{"formula": "4H-silicon carbide", "sg": "P6₃mc", "case": "pair made of P incorporated on the Si sublattice and F at an interstitial site, 4H polytype, charge +1, spin 1/2, on the quasi-cubic site of Si, about C1 symmetry, nucleus: C with 1 P at 1.77 Å, 2 Si at 1.83 to 1.90 Å and 1 F at 2.02 Å, with the most spin", "xc": "DD-PBE0 on HSE06 geometries", "remark": "this charge is never the stable one", "isotropic ¹³C hyperfine coupling a [MHz]": 75.5, "axial ¹³C hyperfine coupling b (A∥ = a + 2b) [MHz]": 65.2, "net spin on the atom (in its Voronoi cell) [electrons]": 0.659}
{"formula": "cubic carbon", "sg": "Fd-3m", "case": "Be–vacancy pair, charge -3, spin 1/2, about Cs symmetry, nucleus: C with 4 C at 1.54 to 1.55 Å, 2.47 Å from the atom with the most spin, mean of 4 alike", "xc": "DD-PBE0 on HSE06 geometries", "isotropic ¹³C hyperfine coupling a [MHz]": 17.5, "axial ¹³C hyperfine coupling b (A∥ = a + 2b) [MHz]": 2.46, "net spin on the atom (in its Voronoi cell) [electrons]": 0.019}
{"formula": "corundum (alumina)", "case": "pair made of C incorporated on the O sublattice and Cl incorporated on the O sublattice, charge 0, spin 1/2, about C1 symmetry, nucleus: C with 4 Al at 1.90 to 1.97 Å, part of the defect and with the most spin", "xc": "HSE06", "isotropic ¹³C hyperfine coupling a [MHz]": 39.5, "axial ¹³C hyperfine coupling b (A∥ = a + 2b) [MHz]": 65.2, "net spin on the atom (in its Voronoi cell) [electrons]": 0.731, "net s spin on the atom (in its PAW sphere) [electrons]": 0.018, "net p spin on the atom (in its PAW sphere) [electrons]": 0.364}